Simulation summary

formula  system  method  remark  result
Si(100)-(2×1):H, one H per surface dimer atom  reaction Si-H* + SiHCl3 → Si-SiHCl2* + HCl (ligand exchange on a hydrogen-ended surface), 1.18 nm² cell  ωB97M-V//r²SCAN+rVV10 with a CCSD(T) cluster correction  not checked against measurements  adsorption energy prior to reaction, negative for binding -0.35 eV; overall reaction energy, from separated reactants to separated products 0.50 eV; reaction energy to the adsorbed product state, referenced to the separated reactants, before desorption 0.34 eV; desorption energy of the gaseous product 0.16 eV
α-cristobalite SiO2(101) with 2.4 OSiMe3 and 2.4 OH per nm²  etch step (*O)Si(CH3)3 + HBr(g) → (*O)SiBr(CH3)2 + CH4(g) (HBr replacing CH3), 1.63 nm² cell  r²SCAN+rVV10  not checked against measurements  pre-reaction adsorption energy, negative for a bound state -0.34 eV; net reaction energy including product desorption, relative to the separated reactants -1.12 eV; ΔE$_{rxn}$ (separated reactants → separated products, most favourable site found) -1.25 eV; reaction energy to the adsorbed products, referenced to the separated reactants, excluding desorption -1.34 eV; product desorption energy 0.21 eV